Computed values

r²SCAN run on NaSr2SiI (space group P4mm), +2% uniaxial strain along [001] finished: cell volume per atom = 44 Å³/atom
PET-OMat-S (machine-learned potential) run on Mn3Cu3ZnAl5 (space group P4mm), +0.8% uniaxial strain along [100] finished: strain energy = 0.349 meV per atom, axial stress under uniaxial loading (tensile positive) = 1.058 GPa
HSE06@PBE run on ordered WSe0.5Te1.5, sheet, +3% uniaxial strain in its plane, at right angles to a shortest lattice vector, other dimensions held (remark: doubtful) finished: ionization energy = 4.8 eV
GGA-PBEsol run on GaPt8SbSc2 (space group #160), at 3 GPa finished: cell volume per atom = 17 Å³/atom